We ran LDA on ordered In0.25Al0.75P in Amm2, orthorhombic and found that its calculated minimum direct energy gap is 1.372 eV.
We ran LC-ωPBE on Ga6P2AsSb3 in P3m1 (+3.6% uniaxial strain along [0001]) and found that its calculated minimum direct energy gap is 4.303 eV.
When Hg4Zn2S3Se3 in P3m1, trigonal is calculated with HSE06, the calculated minimum direct energy gap is 0.437 eV.
We ran HSE06 on Ca2PtSe in P4/mmm, tetragonal (constrained to the Ba2PtSe lattice) and found that its calculated minimum direct energy gap is 1.455 eV.
When Ba2CaS3 in Immm, orthorhombic (constrained to the Ba2SrS3 lattice) is calculated with HSEsol, the calculated minimum direct energy gap is 3.234 eV.
We ran RS-DDH on wurtzite CdS in P63mc (+1% uniaxial strain along [11-20]) and found that its calculated minimum direct energy gap is 2.258 eV. Measurements on unstrained CdS (greenockite, P63mc) find a band gap of 2.4 eV.
When ordered Sn0.4Ge0.6S0.4Se0.6 in R3m, rhombohedral (uniaxial strain ε = -2.25% along [0001]) is calculated with LDA, the calculated minimum direct energy gap is 0.375 eV.
We ran DD-RSH-CAM on chalcopyrite CuGaSe2 in I-42d (-0.8% uniaxial strain along [100]) and found that its calculated minimum direct energy gap is 1.787 eV. When unstrained CuGaSe2 (chalcopyrite, I-42d) is measured, the band gap is 1.63 eV (298 K).
When ZnIn4P4S in R3m, rhombohedral is calculated with HSE06, the calculated minimum direct energy gap is 1.358 eV and the harmonic mean of the directional hole effective masses is 0.246 mₑ.
When ordered W0.5Mo0.5Te2 in R3m, rhombohedral is calculated with DD-RSH-CAM, the calculated minimum direct energy gap is 1.260 eV.
When MgZnCdSe3 in P1, triclinic is calculated with LDA+U, the calculated minimum direct energy gap is 1.377 eV.
When CsSrBiBr6 in P312, trigonal (under biaxial strain of +1.6% in the (11-20) plane, other dimensions fixed) is calculated with PBEsol, the calculated minimum direct energy gap is 3.658 eV.